Compound  Symmetry  Theory  Largest longitudinal-mode acousto-optic figure of merit [10⁻¹⁵ s³/kg]  Largest Brillouin scattering figure of merit n⁷p²/ρv [10⁻⁹ m² s/kg]  Orientation-averaged dn/dp [10⁻³ per GPa]  Largest stress-optical coefficient [per TPa]
Tl5SrTiVS8  P21, #4  r2SCAN+rVV10  476.91  5440  103.02  53.11
NaCuAl2Te4  C2/m  r2SCAN+rVV10  224.05  1865.8  38.11  109.4
K4AuI3  Cmmm, #65  r2SCAN+rVV10  26.90  204.5  35.77  9.70
Cs2In2O3  R32  r2SCAN+rVV10  31.68  232.4  -5.44  21.1
CdZn3(CN2)4  C222, #21  r2SCAN+rVV10  3.80  228.9  5.85  92.5
ordered RbBr0.5Cl2.5  Pmc21, #26  r2SCAN+rVV10  108.26  1626.3  48.47  98.5
Sr3TiNb4O15  Pc  r2SCAN+rVV10  19.98  871  7.18  18.04
CsDyCdTe3  Cmcm, #63  r2SCAN+rVV10  176.80  1179.6  54.37  24.33
ordered Cd0.875Zn0.125Te  F-43m, #216  r2SCAN+rVV10  22.60  12.9  -7.80  49.58
Tl5SrTiNbSe8  Pc  r2SCAN+rVV10  492.94  5047  107.91  49.24
Li3PbBi3ZnCl16  P2, #3  r2SCAN+rVV10  32.54  516.8  25.63  35
ordered In0.75Ga0.25S  R3m, #160  r2SCAN+rVV10  712.57  1562  58.00  92.48
Nd2LuGa5O12  I-42d, #122  r2SCAN meta-GGA  0.40  1.9  -0.75  3.12
AgCuHgZnBr6  P2221, #17  r2SCAN+rVV10  132.43  1561.2  43.00  117.3
PrSiS3  P21/c, #14  r2SCAN+rVV10  19.38  878  17.79  9.40
ordered AlSb0.75As0.25  P-43m, #215  r2SCAN+rVV10  25.60  134.9  -14.15  25.48